- tetragonal Au1 Ni3 Sb4 Sr2 (P-4m2): r2SCAN meta-GGA volume 21.7 Å³ per atom
- TiNb5Pt2 (P-4m2): r2SCAN meta-GGA volume 17.1 Å³ per atom
- orthorhombic Al6 Au1 Ru5 (Immm): r2SCAN meta-GGA volume 13.5 Å³ per atom
- tetragonal ordered Ti2In2.5Al0.5 (P4/m): r2SCAN meta-GGA volume 19.2 Å³ per atom
- monoclinic Ag1 Cs1 Te3 Ti1 (P21/m): r2SCAN+rVV10 volume 31.9 Å³ per atom
- cubic Cr4 Ta1 V1 (F-43m): r2SCAN meta-GGA volume 13.0 Å³ per atom
- tetragonal Ba2 Ca2 F2 O1 Se2 (I4/mmm): r2SCAN meta-GGA volume 22.3 Å³ per atom
- UTiCl6 (C2/m): r2SCAN+U+rVV10 volume 26.5 Å³ per atom
- orthorhombic H6 K3 P1 (Cmc21): r2SCAN meta-GGA volume 18.7 Å³ per atom
- YCo2Zn9 (I41/amd): r2SCAN meta-GGA volume 14.7 Å³ per atom
- Sr3Cu2Ga9 (Immm): r2SCAN meta-GGA volume 19.8 Å³ per atom
- monoclinic Au1 Cl2 I2 Rb1 (P21/c): r2SCAN+rVV10 volume 38.5 Å³ per atom
- rhombohedral Cs4 Pu1 S8 Th3 (R-3m): r2SCAN+rVV10 volume 30.2 Å³ per atom
- tetragonal As1 Mn1 Ni14 (P4/mmm): r2SCAN meta-GGA volume 10.9 Å³ per atom
- Ag2AuGe (F-43m): r2SCAN meta-GGA volume 17.6 Å³ per atom
- monoclinic As1 K1 Te3 Zn1 (P21/m): r2SCAN+rVV10 volume 31.7 Å³ per atom